At the LAK with a full core hole on r2SCAN geometries level, the mean spectrum of 8 random O atoms in amorphous InGaZnO_x (In/Ga/Zn molar ratio 1/2/1) (quenched sample no. 6, free of defects, convolved with a 1 eV broadening function, energies calibrated on the observed peak of ZnO) (remark: not checked against measurements; a learned potential made the glass) shows a peak photoabsorption cross section in the single-peaked O K-edge spectrum of 0.99 Mb. According to r2SCAN with a full core hole, an O atom (neighbours Ga at 1.87 Å (which has 4 O), Ga at 1.95 Å (6 O), In at 2.14 Å (5 O)) in amorphous In-Ga oxide (In:Ga = 1:2) (defect-free, quenched sample 7, 1 eV broadening, energy scale calibrated to ZnO's measured peak) (remark: not checked against measurements; a learned potential made the glass) has a peak absorption cross section at the oxygen K edge (1st peak out of 3) of 1.21 Mb, a X-ray absorption cross-section σ at the 2nd of 3 O K-edge peaks of 0.76 Mb and a maximum cross-section of the 3rd of 3 peaks in the O K-edge absorption spectrum of 0.48 Mb. At the LAK with a full core hole on r2SCAN geometries level, an O atom (neighbours Ga at 1.81 Å (which has 4 O), Zn at 2.00 Å (4 O), In at 2.22 Å (6 O)) in amorphous In-Ga-Zn oxide (In:Ga:Zn = 3:1:2) (defect-free, quenched sample 5, 1 eV broadening, energy scale calibrated to ZnO's measured peak) (remark: not checked against measurements; a learned potential made the glass) shows a peak absorption cross section at the oxygen K edge (1st peak out of 4) of 0.86 Mb, a X-ray absorption cross-section σ at the 2nd of 4 O K-edge peaks of 0.87 Mb, a maximum cross-section of the 3rd of 4 peaks in the O K-edge absorption spectrum of 0.73 Mb and a σ_abs at the 4th of 4 O K-edge maxima of 0.53 Mb. At the LAK with a full core hole on r2SCAN geometries level, an O atom (neighbours In at 2.17 Å (which has 6 O), In at 2.19 Å (5 O), In at 2.25 Å (5 O), In at 2.41 Å (6 O); 1.79 Å from the defect) at an O vacancy (charge +2; the missing O was bonded to 4 In; nearest metals In at 2.1 Å, In at 2.2 Å, In at 2.3 Å, In at 2.3 Å and In at 3.4 Å) in amorphous In-Zn-O with In:Zn = 5:1 (spectrum broadened by 1 eV, photon energies calibrated using the experimental ZnO peak) (remark: not checked against measurements; a learned potential made the glass; includes a lasting rearrangement of the glass) shows a peak absorption cross section at the oxygen K edge (1st peak out of 2) of 1.20 Mb and a X-ray absorption cross-section σ at the 2nd of 2 O K-edge peaks of 0.68 Mb. At the r2SCAN with a full core hole level, an O atom (of a hydroxyl; neighbours Zn at 1.94 Å (which has 4 O), Zn at 2.03 Å (4 O), Zn at 2.26 Å (4 O); H at 0.983 Å; 0.98 Å from the defect) at interstitial H (charge +1; as a hydroxyl; nearest metals Zn at 2.2 Å, Zn at 2.4 Å, Zn at 2.4 Å, Zn at 2.7 Å and In at 2.7 Å) in amorphous In-Zn-O with In:Zn = 1:5 (spectrum broadened by 1 eV, photon energies calibrated using the experimental ZnO peak) (remark: not checked against measurements; a learned potential made the glass; includes a lasting rearrangement of the glass) shows a peak absorption cross section at the oxygen K edge (1st peak out of 3) of 1.23 Mb, a X-ray absorption cross-section σ at the 2nd of 3 O K-edge peaks of 1.30 Mb and a maximum cross-section of the 3rd of 3 peaks in the O K-edge absorption spectrum of 0.60 Mb. At the r2SCAN with a full core hole level, an O atom (neighbours Ga at 1.84 Å (which has 5 O), Ga at 1.87 Å (5 O), In at 2.09 Å (4 O)) in amorphous InGaZnO4 of low density (4.75 g/cm³) (defect-free, quenched sample 7, 1 eV broadening, energy scale calibrated to ZnO's measured peak) (remark: not checked against measurements; a learned potential made the glass) shows a peak absorption cross section at the oxygen K edge (1st peak out of 3) of 1.20 Mb, a X-ray absorption cross-section σ at the 2nd of 3 O K-edge peaks of 0.75 Mb and a maximum cross-section of the 3rd of 3 peaks in the O K-edge absorption spectrum of 0.55 Mb. At the r2SCAN with a full core hole level, an O atom (neighbours Ga at 1.83 Å (which has 4 O), Zn at 1.95 Å (4 O), Zn at 2.04 Å (4 O), Zn at 2.10 Å (5 O)) in amorphous Ga-Zn-O with Ga:Zn = 1:5 (quenched sample no. 2, free of defects, convolved with a 1 eV broadening function, energies calibrated on the observed peak of ZnO) (remark: not checked against measurements; a learned potential made the glass) shows a peak absorption cross section at the oxygen K edge (1st peak out of 4) of 1.10 Mb, a X-ray absorption cross-section σ at the 2nd of 4 O K-edge peaks of 1.01 Mb, a maximum cross-section of the 3rd of 4 peaks in the O K-edge absorption spectrum of 0.59 Mb and a σ_abs at the 4th of 4 O K-edge maxima of 0.44 Mb. According to r2SCAN with a full core hole, an O atom (neighbours Zn at 1.96 Å (which has 4 O), In at 2.03 Å (4 O), In at 2.07 Å (5 O)) in amorphous In-Ga-Zn oxide (In:Ga:Zn = 1:1:2) (defect-free, quenched sample 8, 1 eV broadening, energy scale calibrated to ZnO's measured peak) (remark: not checked against measurements; a learned potential made the glass) has a peak absorption cross section at the oxygen K edge (1st peak out of 3) of 0.79 Mb, a X-ray absorption cross-section σ at the 2nd of 3 O K-edge peaks of 0.86 Mb and a maximum cross-section of the 3rd of 3 peaks in the O K-edge absorption spectrum of 0.37 Mb.